DFT results

Task: estimate the rev-vdW-DF2 result for the elementary step Si2H6* → SiH3SiH2* + H* on F-covered Mo(110) with 7.1 preadsorbed F atoms per nm² (1.12 nm² of surface per periodic cell) (remark: this method missed its lab check on clean surfaces' barriers; the barrier may be far too high, as the path may not begin at the reactant's lowest pose; the layer rearranges into a higher form than its reference, and a lower one may exist).
Answer: energy of the activated complex relative to the reactant in the gas phase -2.05 eV

Task: estimate the RPBE//rev-vdW-DF2 result for the reaction SiCl2(CH3)2* → SiCl2CH3* + CH3* on Ir(111) (remark: a lower path, on which other bonds change too, may exist; further bonds break past the saddle).
Answer: energy of the activated complex relative to the reactant in the gas phase 2.00 eV

Q: What does RPBE//rev-vdW-DF2 give for *NH3 → *NH2 + *H on CH*-precovered Ru(0001), 9.8 CH* nm⁻² (1.02 nm² of surface per periodic cell) (remark: the barrier may be too high, as the path starts above the reactants' lowest state; any barrier to entering the layer is left out)?
A: The energy of the activated complex relative to the reactant in the gas phase is 0.96 eV.

Q: What does RPBE//rev-vdW-DF2 give for NH3(ads) → NH2(ads) + H(ads) on acetylacetonate-covered Rh(111) (1.3 ligands/nm²) (1.57 nm² cell, acac: acetylacetonate) (remark: any barrier to entering the layer is left out)?
A: The energy of the activated complex relative to the reactant in the gas phase is 0.86 eV.

Q: What does RPBE//rev-vdW-DF2 give for the dissociation of SiBrI3* into SiBrI2* and I* on Si-terminated hexagonal MoSi2(10-11)?
A: The energy of the activated complex relative to the reactant in the gas phase is 0.92 eV.